Simulation summary

- protonolysis reaction SiH2INH2(g) + NH3(g) → SiH2(NH2)2(g) + HI(g): ωB97X-D3(BJ) entropy of the singlet transition state for step 2 of 2 relative to the separated reactants at 298 K and 1 bar -143.5 J/(mol K), ΔZPE‡ relative to separated reactants (singlet path, step 2 of 2) -5.0 kJ mol⁻¹
- gas-phase ligand exchange Rh(acac)(cod) + AlCl3 → Rh(cod)Cl + Al(acac)Cl2, acac: acetylacetonate, cod: 1,5-cyclooctadiene: ωB97X-D3(BJ) entropy of the singlet transition state for step 2 of 2 relative to the separated reactants at 298 K and 1 bar -191.7 J/(mol K), ΔZPE‡ relative to separated reactants (singlet path, step 2 of 2) 3.8 kJ mol⁻¹